Calculated properties

| Crystal | Space group | System | Theory | Remark | Result |
|---|---|---|---|---|---|
| SiTiN2 | R-3m | (11-20)-oriented surface, 6.9 Å thick | LDA | doubtful: it includes the strain energy of another functional's geometry | E_surf 2.80 J/m^2 |
| SrCuO2 | Cmcm | - | LDA | - | mean atomic volume 13.6 A^3/atom |
| Ga2AlAs2Sb | P3m1 | (11-20)-oriented surface, 8.3 Å thick | PBE | - | E_surf 0.51 J/m^2 |
| Ga5P2As3 | R3m | (11-20)-oriented surface, 3.9 Å thick | PBE | - | E_vac − E_CBM 3.56 eV |
| In2SeS | Pmn21 | (100) surface, 4.1 Å film | LDA | - | E_vac − E_CBM 4.70 eV |
| Hf2Se3Te | P3m1 | neutral Se-on-Te antisite, 24-atom cell, from the pure elements | SevenNet-l3i5 (machine-learned potential) | doubtful: it includes the strain energy of another functional's geometry | ΔEf -0.91 eV |
| Sb2O2BrI | P4mm | sheet, 2-layer-thick film | LDA | - | energy of cleavage 0.18 J/m^2 |
| Pt3Sn | Cmmm | arsenic-on-tin substitution, -1.5% biaxial strain in the (110) plane, 1/8 doping | PBEsol | - | cell length a 5.581 Å; length of lattice vector b 5.762 Å; c 3.946 Å; mean distance between the dopant and its 12 nearest neighbours 2.805 Å; relative change in volume per atom -0.171 % |
| rock salt indium(II) telluride | - | (110)-oriented surface, 13.1 Å thick | PBEsol | doubtful | mean density of states in a window of roughly ±0.2 eV centred on EF 0.488 states/eV per atom |
| Mg3Cd | Pm-3m | - | PBEsol | - | cell length a 4.403 Å; calculated density 3.605 g cm⁻³; average nearest-neighbor distance 3.114 Å; minimum interatomic distance 3.114 Å |
| LaPd2Sb2 | P4/nmm | (100)-oriented surface, 9.2 Å thick | PBE | doubtful: it includes the strain energy of another functional's geometry | E_surf 0.61 J/m^2 |
| MgCd3Zn2O6 | P3m1 | - | PBEsol | - | ΔHf -1.42 eV per atom |